Computed values

We ran ωB97M-V//ωB97X-D3(BJ) on the gas-phase dissociation Nb(NtBu)(OH)2⁻ → Nb(OH)2 + NtBu⁻ (remark: not checked against measurements) and found that its D(0 K) is 5.58 eV. When the gas-phase dissociation IrCp(PF3)⁻ → IrCp⁻ + PF3 is calculated with ωB97M-V//ωB97X-D3(BJ) (remark: not checked against measurements), the D(0 K) is 3.43 eV. When the gas-phase dissociation CH2OH⁻ → CH2 + OH⁻ (parent molecule: hydroxymethyl radical) is calculated with ωB97M-V//ωB97X-D3(BJ) (remark: not checked against measurements; the ion is at best metastable), the D(0 K) is 2.64 eV. When the gas-phase dissociation ZnCl2(AsH3)⁺ (in loosely held pieces) → ZnCl(AsH3)⁺ + Cl is calculated with ωB97M-V//ωB97X-D3(BJ) (remark: not checked against measurements; DFT may falsely share the charge between the ion's pieces), the D(0 K) is 1.34 eV. When the gas-phase dissociation Nb(NMe2)⁻ → Nb⁻ + NMe2 is calculated with ωB97M-V//ωB97X-D3(BJ) (remark: not checked against measurements; an atom's spin-orbit lowering may be too small), the D(0 K) is 3.24 eV. When the gas-phase dissociation TiF4(NCMe)⁻ (in loosely held pieces) → TiF3(NCMe)⁻ + F (NCMe: acetonitrile) is calculated with ωB97M-V//ωB97X-D3(BJ) (remark: not checked against measurements; a ground state's spin is unsure; spin-contaminated), the D(0 K) is 6.15 eV. We ran ωB97M-V//ωB97X-D3(BJ) on the gas-phase dissociation NHtBu⁺ (rearranged) → tBu⁺ + NH (parent molecule: tert-butylaminyl radical) (remark: not checked against measurements) and found that its D(0 K) is 5.00 eV. We ran ωB97M-V//ωB97X-D3(BJ) on the gas-phase dissociation Mo(NtBu)2(OH)⁻ → Mo(NtBu)(OH) + NtBu⁻ (remark: not checked against measurements) and found that its D(0 K) is 5.50 eV. We ran ωB97M-V//ωB97X-D3(BJ) on the gas-phase dissociation PMe2(NCO)⁺ → PMe(NCO) + CH3⁺ (remark: not checked against measurements) and found that its D(0 K) is 4.59 eV. We ran ωB97M-V//ωB97X-D3(BJ) on the gas-phase dissociation Al(SiCl3)Cl2⁺ (rearranged) → AlCl2⁺ + SiCl3 (remark: not checked against measurements) and found that its D(0 K) is 1.64 eV. We ran ωB97M-V//ωB97X-D3(BJ) on the gas-phase dissociation CHF=CF⁺ → C2F2 + H⁺ (parent molecule: 1,2-difluorovinyl radical) (remark: not checked against measurements; a ground state's spin is unsure) and found that its D(0 K) is 6.50 eV. We ran ωB97M-V//ωB97X-D3(BJ) on Cl atom loss from gas-phase SeHCl⁻ to give SeH⁻ (remark: not checked against measurements) and found that its D(0 K) is 2.11 eV. We ran ωB97M-V//ωB97X-D3(BJ) on the gas-phase dissociation BMe2(NH2)⁺ → BMe2 + NH2⁺ (remark: not checked against measurements) and found that its D(0 K) is 7.34 eV. When the gas-phase dissociation ZrMe⁺ → Zr + CH3⁺ is calculated with ωB97M-V//ωB97X-D3(BJ) (remark: not checked against measurements; an atom's spin-orbit lowering may be too small), the D(0 K) is 6.14 eV. When the O⁻ + SiO dissociation channel of isolated SiO2⁻ is calculated with ωB97M-V//ωB97X-D3(BJ) (remark: not checked against measurements), the D(0 K) is 4.78 eV. We ran ωB97M-V//ωB97X-D3(BJ) on W(CO)2(PH3)⁺ → W(CO)(PH3)⁺ + CO (gas phase) (remark: not checked against measurements; unsure, as CCSD(T) disagrees; a ground state's spin is unsure) and found that its D(0 K) is 1.74 eV. When the gas-phase dissociation AsMe2(NCO)⁺ → AsMe2⁺ + NCO is calculated with ωB97M-V//ωB97X-D3(BJ) (remark: not checked against measurements), the D(0 K) is 2.64 eV. When the gas-phase dissociation AlH2(NEtMe)⁺ → AlH2 + NEtMe⁺ (rearranged) is calculated with ωB97M-V//ωB97X-D3(BJ) (remark: not checked against measurements), the D(0 K) is 1.29 eV. When the gas-phase dissociation PtMe2(cod)⁻ → PtMe(cod)⁻ (rearranged) + CH3 (cod: 1,5-cyclooctadiene) is calculated with ωB97M-V//ωB97X-D3(BJ) (remark: not checked against measurements; more diffuse functions might bind the anion more; the ion is at best metastable; a dipole-bound anion wouldn't show in this basis), the D(0 K) is 1.67 eV. We ran ωB97M-V//ωB97X-D3(BJ) on the reaction CHFI2⁺(g, rearranged) → CHFI(g) + I⁺(g) (remark: not checked against measurements) and found that its D(0 K) is 3.06 eV. When the gas-phase dissociation SbCl2(NCO)⁺ → SbCl(NCO)⁺ + Cl is calculated with ωB97M-V//ωB97X-D3(BJ) (remark: not checked against measurements), the D(0 K) is 1.29 eV. When the gas-phase dissociation CuCl(NCMe)⁺ → CuCl⁺ + MeCN (NCMe: acetonitrile) is calculated with ωB97M-V//ωB97X-D3(BJ) (remark: not checked against measurements; unsure, as CCSD(T) disagrees; the double hybrid and the other functionals disagree), the D(0 K) is 3.02 eV. We ran ωB97M-V//ωB97X-D3(BJ) on the splitting of the free PdBr⁺ molecular ion into a singly charged palladium cation and a neutral bromine atom (remark: not checked against measurements; includes a large, rough spin-orbit shift) and found that its D(0 K) is 1.29 eV. When the gas-phase dissociation CHF2CF2CHF2⁻ (in loosely held pieces) → CHF2CF2 + CHF2⁻ (parent molecule: 1,1,2,2,3,3-hexafluoropropane) is calculated with ωB97M-V//ωB97X-D3(BJ) (remark: not checked against measurements; the ion is at best metastable), the D(0 K) is 3.15 eV.